{"formula": "bixbyite In2O3", "sg": "Ia-3", "case": "Zn on In's site", "xc": "the study of a defect (r²SCAN, along one configuration coordinate)", "full width at half maximum of the defect emission at 300 K [eV]": 0.53, "total Huang-Rhys (HR) factor of the defect centre": 11.7}
{"formula": "hexagonal Bi2Si3O9", "sg": "P6_3/m", "xc": "the study of doping limits (r²SCAN, against HSE06's band edges)", "n-type doping limit below the conduction band minimum [eV]": 0.99, "EF − EV at the p-type doping limit [eV]": 0.77}
{"formula": "Mo4Cr", "sg": "I4/m", "xc": "r²SCAN", "B0 [GPa]": 225}
{"formula": "CeZnGeO", "sg": "P4/nmm", "xc": "r²SCAN", "calculated density [g/cm^3]": 7.00, "ΔE vs. competing phases [meV atom⁻¹]": -17, "cohesive energy per atom [eV atom⁻¹]": 4.81, "DOS at the Fermi level [per eV per atom]": 0.32}
{"formula": "SrCuSb2", "sg": "Pnma", "xc": "r²SCAN", "atomic volume [Å³ per atom]": 26.7}
{"formula": "wurtz-kesterite Ag2ZnSiS4", "xc": "r²SCAN+rVV10", "atomic volume [Å³ per atom]": 20.5}
{"formula": "Sr2GaO3Br", "sg": "P4/nmm", "case": "(001) surface", "xc": "r²SCAN", "surface energy [J/m2]": 0.04}
{"formula": "tetragonal Mg8Hg7GeSi16As32", "sg": "I-4", "xc": "r²SCANh", "ΔHf [eV atom⁻¹]": -0.23}
{"formula": "rhombohedral Na2Pb3S4", "sg": "R-3m", "xc": "optB86b-vdW", "ΔHf [eV atom⁻¹]": -0.76}
{"formula": "Ca2La2MgTi3O12", "sg": "P1", "xc": "a fit to the RPA's screening (on r²SCAN's bands)", "range-separation parameter [Å⁻¹]": 1.44}
{"formula": "tetragonal Cu3GaS4", "sg": "I-42m", "case": "Vac_{S}×, S-rich", "xc": "r²SCAN", "defect formation energy [eV]": 1.84}
{"formula": "monoclinic double perovskite Sr2DyTaO6", "case": "Vac_{O}×", "xc": "r²SCAN", "remark": "4f moments left out", "change in total cell magnetization due to one vacancy [μ_B]": 0.00}
{"formula": "tetragonal BaCu8Si4", "sg": "I4/mcm", "xc": "r²SCAN", "B0 [GPa]": 123}
{"formula": "Bi28Mo2O47", "sg": "P1", "case": "Sn on Bi's site", "xc": "the study of a defect (r²SCAN, along one configuration coordinate)", "full width at half maximum of the defect emission at 300 K [eV]": 0.60, "total Huang-Rhys (HR) factor of the defect centre": 43.4}
{"formula": "hexagonal Cs6K3AlSb4", "sg": "P6_3/mmc", "xc": "r²SCAN+rVV10", "net spin moment [Bohr magnetons per atom]": 0.00}
{"formula": "tetragonal TiTa2Nb2", "sg": "I4/mmm", "case": "(110) facet", "xc": "r²SCAN", "remark": "on (110), N next to Nb and Ti, H to Nb, Ta and Ti", "EFS(NH3 dissociation, adjacent fragments, r²SCAN) [eV]": -2.76}
{"formula": "triclinic CaAgF5", "sg": "P-1", "xc": "r²SCAN", "maximum on-site magnetic moment [μ_B]": 0.97, "magnetisation μ0M [T]": 0.00, "ferromagnetic stabilization energy relative to the lowest competing magnetic order [meV per magnetic atom]": -9}
{"formula": "hexagonal Ba3OsN3", "sg": "P6_3/m", "xc": "r²SCAN", "ΔHf [eV atom⁻¹]": -0.70}
{"formula": "triclinic CaLa8Sc7O24", "sg": "P-1", "xc": "HSE06", "calculated density [g/cm^3]": 5.68, "ΔE vs. competing phases [meV atom⁻¹]": 59}
{"formula": "trigonal NiS2O6F2", "sg": "P-3", "case": "scheme: MBD-FI, parts: layers", "xc": "HSE06+TS (on r²SCAN+U+rVV10's structures)", "exfoliation energy per unit area (HSE06+TS-vdW) [meV/Å²]": 10.02}
{"formula": "monoclinic UPtSi", "sg": "C2/m", "xc": "r²SCAN", "ΔHf [eV atom⁻¹]": -0.86}
{"formula": "SrNi4As2", "sg": "R-3m", "xc": "r²SCAN", "calculated density [g/cm^3]": 7.23, "ΔE vs. competing phases [meV atom⁻¹]": 43, "cohesive energy per atom [eV atom⁻¹]": 4.24, "DOS at the Fermi level [per eV per atom]": 0.59}
{"formula": "Y4C5", "sg": "Pmc21", "xc": "r²SCAN", "atomic volume [Å³ per atom]": 16.1}
{"formula": "tetragonal Hf2MnSi2", "sg": "P4/mbm", "case": "(221) facet", "xc": "r²SCAN", "work function Φ [eV]": 4.12}